Simulation summary

According to r2SCAN meta-GGA, the (100) surface of Ca2Ni2GaC (Immm) (6.0 Å film) has a surface energy γ of 1.42 J m-2.
At the DFT (PBEsol) level, the S_O defect (2-fold site) in Fe₂BaB₂O₇ (#155) (1 of 28 replaced) (remark: not the ground state) shows a substitution energy of 1.88 eV.
According to DFT-LDA, a neutral Br vacancy (site 6 of 6) in CsLi2YBr6 (P1) (30-atom cell) has a computed maximum gap around the Fermi energy of 3.466 eV and a computed energy separation between the highest filled and lowest empty states of 0.435 eV.
According to r2SCAN+rVV10, In₅FeHf (#47) has a density of electronic states g(E) within roughly 0.4 eV on either side of the Fermi level of 0.470 states/eV per atom and a highest spin magnetic moment among all atomic sites of 2.475 μ_B.
According to HSE06 hybrid DFT, a (100) slab of FeNi₃ (#129) (thickness t = 7.3 Å) (remark: doubtful: it includes the strain energy of another functional's geometry) has a surface energy γ of 1.66 J m-2.
At the HSE06 hybrid DFT level, the Bi_Sb defect in InHf₆Sb (#200) (1 of 4 replaced) shows a density of electronic states g(E) within roughly 0.4 eV on either side of the Fermi level of 0.831 states/eV per atom.
According to r2SCAN meta-GGA, a neutral Cl vacancy (site 2 of 7) in TlBi2Cl7 (P-1) (40-atom cell, from the pure elements) (remark: doubtful: it includes the strain energy of another functional's geometry) has a formation energy of 2.72 eV.
According to HSE06 hybrid DFT, a (112̄0) slab of Ga₄InP₅ (#160) (thickness t = 5.9 Å) has an E_vac − E_VBM of 5.82 eV.